crystal & symmetry & case & experiment & functional & remark & result \\
\hline
SnZnCu$_2$STe$_3$ & P1 & - & - & PET-OMat-S (machine-learned potential) & - & Hill-averaged shear modulus G$_H$ 21.79 GPa; Hill-averaged Young's modulus 57.03 GPa; ω$_{max}$(Γ) of the simulation cell 268.7 cm^-1 \\
SnCdO$_2$ & - & nanosheet & - & WC & doubtful & ionization potential 4.96 eV \\
MnPdNiAl & P4mm & - & - & PBE & - & theoretical band gap 0.00 eV \\
CdI2-type FeBr$_2$ & - & antimony dopant on an iron site (Sb$_{Fe}$), with 25% antimony & - & r2SCAN & - & near-Fermi-level density of states (DOS, window half-width ≈ 0.4 eV) 0.315 states/eV per atom; spin polarization ratio near the Fermi energy -97.63 %; total magnetic moment per cell 11 Bohr magnetons; largest single-site spin moment (m$_{max}$) 3.267 Bohr magnetons \\
FeTeS & Pmn21 & (100) surface, 5.4 Å film & - & PBE & doubtful & electron work function 4.65 eV \\
Pb5HfTi4O15 & Cm & neutral Ti-on-Pb antisite (site 2 of 5), 25-atom cell & - & HSE03 & doubtful: the moment doesn't fit the electron count, so bands are partly filled on this k-mesh & theoretical largest gap near E$_F$ 1.228 eV; theoretical E$_{gap}$ (HOMO-LUMO) 0.000 eV; total magnetic moment per cell 1 Bohr magnetons; largest single-site spin moment (m$_{max}$) 1.021 Bohr magnetons \\
β-Si$_3$N$_4$ & - & neutral silicon vacancy defect (Vac$_{Si}$), 28-site supercell & undoped Si3N4 (amorphous): band gap 5.0 eV (298 K) & AM05 & doubtful: the moment doesn't fit the electron count, so bands are partly filled on this k-mesh & theoretical largest gap near E$_F$ 3.440 eV; theoretical E$_{gap}$ (HOMO-LUMO) 0.000 eV \\
MnB & - & (001) thin film, ~8 Å thick, outermost Mn replaced by Fe & - & PBE & - & nearest-neighbor distance averaged over all atoms 1.932 Å; thickness between the outermost atoms 6.941 Å; distance from a substituted site to the nearest host atom in the film 2.082 Å \\
hexagonal Gd$_2$O$_3$ & - & - & Gd2O3 (bixbyite, Ia-3): band gap 5.3 eV & HSE06 & - & theoretical largest gap near E$_F$ 5.613 eV; theoretical E$_{gap}$ (HOMO-LUMO) 5.613 eV; largest single-site spin moment (m$_{max}$) 6.842 Bohr magnetons \\
CrNbO$_4$ & I-4m2 & (100) surface plane, 7.7 Å thick layer & - & HSE06 & - & magnetization M 0.50 μB per atom \\
BiSeBr & Pnma & - & - & rev-vdW-DF2 & doubtful: it relaxed to a cell whose proportions differ from the given one's by over 8% & volume 30.9 A^3/atom \\
zinc-blende CuCl & F-43m & (110) surface, 9.6 Å film & bulk CuCl (sphalerite, F-43m): band gap 3.4 eV (4.2 K, direct) & PBE+D3(BJ) & doubtful: the cells may differ in a second way, such as a distortion that only some of them made, so their differences needn't come from the stated change & theoretical band gap 1.13 eV \\